Computed values

[rev-vdW-DF2] loss of one H atom from adsorbed CH3OH to the Mo(110) surface, leaving CH2OH* and H*, at a fluorine precoverage of 10.7 atoms per nm², lateral cell area: 1.12 nm² (remark: this method missed its lab check on clean surfaces' barriers; the layer has a lower arrangement that the search missed; the barrier may be too high, as the path starts above the reactants' lowest state; counts from the reactant's rearranged layer; the top may be too high, as its layer is in a higher form than the reactant's; any barrier to entering the layer is left out): ETS relative to the gas-phase reactant = 0.13 eV
[RPBE//rev-vdW-DF2] CH3OH* → CH3O* + H* on ethylbenzene-precovered Ru(0001) (1.3 molecules/nm²), 1.59 nm² cell, PhEt: ethylbenzene (remark: any barrier to entering the layer is left out): ETS relative to the gas-phase reactant = 0.76 eV